* rhombohedral Ba2BiO6Yb in R-3: hybrid DFT (HSE06) average DOS within approximately ±0.4 eV of the Fermi level 0.251 states/eV per atom
* hexagonal AgAlY in P-6m2, (11-20)-oriented surface, 9.1 Å slab: HSE12s calculated energy band gap 0.00 eV
* Sr2Cu2ZnO2Se2 in I4/mmm, (100) surface, 6.0 Å film: DFT (LDA) electron affinity χ 3.25 eV
* monoclinic Hf3N7Ti2Zr2 in C2/m: PET-OMat-S (machine-learned potential) bulk modulus B0 248 GPa
* orthorhombic CaCu2O4 in Pmna: DFT (PBEsol) (remark: doubtful) ⟨ε∞⟩ 7.716, isotropically averaged refractive index n(λ → ∞) 2.778
* trigonal AgCu2Sc3Se6 in P-31m: mBJ orientationally averaged effective hole mass (harmonic average) 0.379 m_0
* orthorhombic palladium(IV) fluoride in Fdd2, (100)-oriented surface, 11.5 Å slab: hybrid DFT (HSE06) calculated energy band gap 1.59 eV
* double perovskite Sr2AlTaO6 in Fm-3m, Cu substituting for Ta, 1 in 4: DFT (PBEsol) ΔE_sub 11.93 eV